DFT results

When La<sub>3</sub>Al<sub>5</sub>O<sub>12</sub> garnet is calculated with r2SCAN, the separation between the STH level and the top of the valence band is 1.76 eV and the stabilisation energy of the self-trapped hole relative to the delocalised hole is 0.44 eV.
When SrCa3O4 in Pm-3m is calculated with r2SCAN, the separation between the STH level and the top of the valence band is 1.14 eV and the stabilisation energy of the self-trapped hole relative to the delocalised hole is 0.41 eV.
We ran r2SCAN on KLiSi<sub>2</sub>O<sub>5</sub> in P2<sub>1</sub> and found that its separation between the STH level and the top of the valence band is 2.77 eV and its stabilisation energy of the self-trapped hole relative to the delocalised hole is 1.223 eV.
We ran r2SCAN on Na<sub>5</sub>Hf<sub>2</sub>F<sub>13</sub> (sodium hafnium fluoride) in C2/m and found that its separation between the STH level and the top of the valence band is 4.92 eV and its stabilisation energy of the self-trapped hole relative to the delocalised hole is 1.981 eV.